Computed values

When vacancy-mediated migration of sodium in AlRh (Pm-3m) (on the Rh sublattice, in a pair with one Rh vacancy) is calculated with DFT-r2SCAN (remark: not checked against measurements; an upper bound; activation energies built on it missed their lab check), the migration barrier (in all three dimensions) is 3.56 eV and the top of the highest hop in which the guest moves (above the lowest guest-vacancy pair) is 1.58 eV.

When vacancy-mediated migration of palladium in AlIr (Pm-3m) (on the Al sublattice, in a pair with one Al vacancy) is calculated with PBEsol on r²SCAN geometries (remark: not checked against measurements; activation energies built on it missed their lab check), the migration barrier (in all three dimensions) is 3.15 eV and the top of the highest hop in which the guest moves (above the lowest guest-vacancy pair) is 3.32 eV.